First-principles data

At the PBE0-D3(BJ) level, gaseous Mo(OH)4 shows an energy of the broken-symmetry singlet relative to the triplet of 29.6 kJ/mol.

At the PBE0-D3(BJ) level, gaseous [V(NCO)4]2 (remark: a ground state's spin is unsure) shows an energy of the broken-symmetry singlet relative to the triplet of 0.5 kJ/mol.